1. HfGeO₄ (Cmmm): DFT (LDA) transverse wave speed cT in a polycrystalline solid 3.858 km/s, Debye characteristic temperature from elastic data 580.9 K
2. SnSi5 (P2/m): GFN1-xTB (tight binding) transverse wave speed cT in a polycrystalline solid 3.527 km/s, Debye characteristic temperature from elastic data 409.9 K
3. SnGeSi₆O₁₆ (C2): rigid-ion Morse (force field) transverse wave speed cT in a polycrystalline solid 3.035 km/s, Debye characteristic temperature from elastic data 392.1 K
4. Nb₈CN₅ (C222): PET-OMAD-S (machine-learned potential) transverse wave speed cT in a polycrystalline solid 4.061 km/s, Debye characteristic temperature from elastic data 591.8 K
5. Na3YIn2S6 (C2/m): DFT-PBEsol transverse wave speed cT in a polycrystalline solid 2.788 km/s, Debye characteristic temperature from elastic data 332.9 K
6. MgCdIn₄O₈ (F-43m): DFT-PBE transverse wave speed cT in a polycrystalline solid 2.849 km/s, Debye characteristic temperature from elastic data 395.4 K
7. Ir3Te5Se (Cm): PET-OMat-S (machine-learned potential) transverse wave speed cT in a polycrystalline solid 2.048 km/s, Debye characteristic temperature from elastic data 236.1 K
8. Ti4W2NbMoSi8 (Amm2): PET-OMAD-S (machine-learned potential) transverse wave speed cT in a polycrystalline solid 3.190 km/s, Debye characteristic temperature from elastic data 435.6 K
9. HfZr₃NbC₃N₂ (Imm2): PET-MAD-S 1.6 (machine-learned potential) transverse wave speed cT in a polycrystalline solid 4.374 km/s, Debye characteristic temperature from elastic data 624.7 K
10. Hg3Zn3Te2SSe3 (P31m): Stillinger-Weber (force field) transverse wave speed cT in a polycrystalline solid 1.831 km/s, Debye characteristic temperature from elastic data 205.3 K
11. ZnCd4SSe2Te2 (Cm): Stillinger-Weber (force field) transverse wave speed cT in a polycrystalline solid 2.155 km/s, Debye characteristic temperature from elastic data 234.9 K
12. Fe₂NiAl₃ (P-3m1): PET-OMat-S (machine-learned potential) transverse wave speed cT in a polycrystalline solid 4.338 km/s, Debye characteristic temperature from elastic data 629.1 K
13. Zn3CdSe4O12 (P-1): SevenNet-0 (machine-learned potential) transverse wave speed cT in a polycrystalline solid 2.151 km/s, Debye characteristic temperature from elastic data 308.8 K
14. MgZn5O6 (P31m): MACE-MPA-0 (machine-learned potential) transverse wave speed cT in a polycrystalline solid 2.848 km/s, Debye characteristic temperature from elastic data 412.7 K
15. YAlIn2N4 (Cmmm): PW91 transverse wave speed cT in a polycrystalline solid 3.667 km/s, Debye characteristic temperature from elastic data 523.5 K
16. SiGe₃N₄O₂ (P1): DFT-PBE transverse wave speed cT in a polycrystalline solid 4.066 km/s, Debye characteristic temperature from elastic data 558.7 K